| formula | space group | case | method | remark | orientationally averaged effective hole mass (harmonic average) [m0] |
|---|---|---|---|---|---|
| Br$_3$F | Cmc2$_1$, orthorhombic | at 4 GPa | r2SCAN+D3(BJ) | - | 1.409 |
| C$_5$FeTe$_5$ | C2/c, monoclinic | - | rVV10 | - | 0.583 |
| Ga2Si2O7 | C2/m | -3.6% uniaxial strain along [001], other dimensions held | TASK | - | 1.646 |
| AgAu2AsS4 | Pmn21 | - | r²SCAN | doubtful | 0.754 |
| CsRbCu$_2$SSe | Amm2, orthorhombic | - | r²SCAN | doubtful | 0.595 |
| Cs$_2$CaClI$_3$ | Immm, orthorhombic | - | r²SCAN | doubtful | 1.596 |
| SrGe$_4$Se$_4$S | Immm, orthorhombic | - | GGA-PBEsol | doubtful | 0.089 |
| GeC (germanium carbide) | R3m, rhombohedral | - | r²SCAN | - | 0.433 |